Calculated properties

At the r²SCAN level, GaAl2N2As (P1) shows a N(E) within ~0.4 eV of EF of 0.052 states/eV per atom.

At the r²SCAN level, copper on the magnesium site (Cu_Mg) in MgZn3O4 (Cmcm, no. 63) (1 out of 4) shows a M_tot per cell of 1 μB and a maximum local spin moment of 0.668 μB.